Computed values

We ran HSE06 on Cu2Si in Cmcm and found that its atomic volume is 12 A^3/atom.

We ran LDA on Mo3Ag in Cmmm and found that its min. optical phonon freq. at Γ (imag. as negative) is 23.76 cm-1.

When CuPdSc in I4mm, no. 107 is calculated with optPBE-vdW, the atomic volume is 16 A^3/atom.

When Mn3Al2Zr in P4/mmm, no. 123 is calculated with r2SCAN, the electronic density of states near the Fermi level (within about 0.2 eV) is 0.618 states/eV per atom, the spin polarization ratio near the Fermi energy is -31.57 % and the largest local magnetic moment (spin contribution) is 3.609 μ_B.

When Li2RhSb in F-43m is calculated with WC, the incompressibility is 89 GPa.

We ran PET-OMat-S (machine-learned potential) on Pd2LaSrSb2 in P-3m1, no. 164 (remark: without LO-TO splitting) and found that its maximum zone-center phonon frequency (no LO-TO splitting) is 182 cm-1.

When AgYSSe in Cmm2, no. 35 (+2.25% uniaxial strain along [010]) is calculated with LDA+SOC, the calculated bandgap is 0.7 eV.

When PdAg3 in I4/mmm is calculated with r2SCAN+SOC, the atomic volume is 17 A^3/atom.